Computed values

DFT (r2SCAN) run on (311) Cu3Au-type MnNi₃ surface, 5.3 Å thick film finished: vacuum work function = 4.3 eV